formula; space group; theory; remark; net spin moment [μ_B/atom]; measured
BaHo2CuO5; Pnma; B3LYP; "in its own antiferromagnetic order; 4f moments left out"; 0.00; -
cubic cobalt diselenide; -; HSEsol; -; 0.33; -
AlB2-type vanadium diboride; No. 191; optB88-vdW; -; 0.00; -
PdCrO₂ delafossite; -; optB86b-vdW; in its own antiferromagnetic order; 0.00; -
Pb2(VO)3(SeO3)5; Pnma; r2SCAN; in its own antiferromagnetic order; 0.00; -
MnP-type IrSi; Pnma; AM05; -; 0.00; -
Mn₃Sn; No. 194; PBE+D3; in its own antiferromagnetic order; 0.00; -
ZnMn2O4; I41/amd; HSE06; in its own antiferromagnetic order; 0.00; -
dicobalt boride; No. 140; r2SCAN+D3; -; 0.88; saturation moment per atom 0.507 μB (Al2Cu type, bulk magnetic measurements)
chromium(III) fluoride; No. 167; vdW-DF3-opt2; in its own antiferromagnetic order; 0.00; -
CeRu₂Si₂; No. 139; PBE; in its own antiferromagnetic order; 0.00; -
A15 trichromium silicide; -; PBE; -; 0.00; -
Nd3Ni13B2; P6/mmm; HSE06+D3; "in its own antiferromagnetic order; 4f moments left out"; 0.00; Nd3Ni13B2 (phase not stated): saturation moment per atom 0.381 μB (4.2 K, at 9 T)
Heusler Rh2MnSn; Fm-3m; r2SCANh; -; 1.27; saturation moment per atom 0.775 μB (Heusler, 5 K)
spinel zinc ferrite; No. 227; r2SCAN+D3; in its own antiferromagnetic order; 0.00; -
CsCl-type HfRu; -; revPBE+D3; -; 0.00; -
full-Heusler Ru₂VGe; -; HSE06+D3; in its own antiferromagnetic order; 0.00; -
L21 Ni₂NbAl; -; r2SCAN; -; 0.00; -
yttrium nickel borocarbide; No. 139; r2SCAN+rVV10; -; 0.00; -
AlV4S8; F-43m; HSE06; -; 0.54; -
heptachromium tricarbide; No. 62; PBE0; -; 0.20; -
LuNi2B2C; I4/mmm; vdW-DF2; -; 0.00; -
LaFe₄Sb₁₂; No. 204; vdW-DF-cx; -; 0.05; -
Mo3Sb7; Im-3m; revPBE+D3; -; 0.00; -